DFT results

Within HSE06, Se substituting for S in chalcopyrite CuGaS2 [I-42d] (1 in 16) is found to have a theoretical largest spacing between adjacent energy levels near the Fermi level of 2.127 eV and a theoretical energy separation between the highest filled and lowest empty states of 2.127 eV. When undoped CuGaS2 (I-42d) is measured, the band gap is 2.5 eV (77 K, direct, A transition, E parallel c, wavelength derivative reflectivity).
Within HSE06, zinc substituting for silver in tetragonal Rb5AgO2Te [P4/mmm, #123] (1 of 4 replaced) is found to have a theoretical largest spacing between adjacent energy levels near the Fermi level of 1.760 eV, a net spin magnetization integrated over the cell of 1 Bohr magnetons and a highest spin magnetic moment among all atomic sites of 0.033 Bohr magnetons.
Nitrogen substituting for oxygen in hexagonal Fr3OI [P63/mmc, #194] (1 of 6 replaced) was studied in BEEF-vdW, where its theoretical largest spacing between adjacent energy levels near the Fermi level equals 0.600 eV and its theoretical energy separation between the highest filled and lowest empty states equals 0.600 eV.
Magnesium substituting for calcium in beta-CaB2H8 [P42/m, #84] (1 of 4 replaced) was studied in HSE06, where its theoretical largest spacing between adjacent energy levels near the Fermi level equals 6.355 eV and its theoretical energy separation between the highest filled and lowest empty states equals 6.355 eV.
Within HSE06+D3(BJ), bromine substituting for sulfur (site 1 of 5) in monoclinic Sn3PtS5Se3 [Pm, #6] (1 of 10 replaced) is found to have a theoretical largest spacing between adjacent energy levels near the Fermi level of 0.892 eV and a theoretical energy separation between the highest filled and lowest empty states of 0.000 eV.
Within GW (G₀W₀@r2SCAN), ruthenium substituting for calcium in CaO (1 of 16 replaced) is found to have a theoretical largest spacing between adjacent energy levels near the Fermi level of 3.596 eV and a theoretical energy separation between the highest filled and lowest empty states of 3.596 eV. When undoped CaO (rocksalt, Fm-3m) is measured, the band gap is 6.9 eV.
monoclinic Ga7AlP7As [Cm, #8] was studied in HSE06, where its theoretical largest spacing between adjacent energy levels near the Fermi level equals 2.176 eV and its theoretical energy separation between the highest filled and lowest empty states equals 2.176 eV.
Strontium substituting for barium (site 2 of 2) in monoclinic Ba2SiTe4 [P21/m, #11] (1 of 8 replaced) was studied in LDA, where its theoretical largest spacing between adjacent energy levels near the Fermi level equals 0.842 eV and its theoretical energy separation between the highest filled and lowest empty states equals 0.842 eV.
A neutral oxygen monovacancy (site 1 of 2) in tetragonal CaHfV2O8 [I-4m2, #119] (supercell of 36 atoms) was studied in optB88-vdW, where its theoretical largest spacing between adjacent energy levels near the Fermi level equals 1.685 eV and its theoretical energy separation between the highest filled and lowest empty states equals 0.000 eV.
Within HSE06, phosphorus substituting for nitrogen (4-fold site) in orthorhombic NaHCN2 [Pbcm, #57] (12.5% P substitution) is found to have a theoretical largest spacing between adjacent energy levels near the Fermi level of 3.987 eV and a theoretical energy separation between the highest filled and lowest empty states of 3.987 eV.
triclinic K2N2O5 [P1, #1] was studied in optB86b-vdW, where its theoretical largest spacing between adjacent energy levels near the Fermi level equals 2.531 eV and its theoretical energy separation between the highest filled and lowest empty states equals 2.531 eV.
Within r2SCAN+rVV10, nitrogen substituting for oxygen in orthorhombic HHgOF [P212121, #19] (1 of 8 replaced) is found to have a theoretical largest spacing between adjacent energy levels near the Fermi level of 0.848 eV and a theoretical energy separation between the highest filled and lowest empty states of 0.464 eV.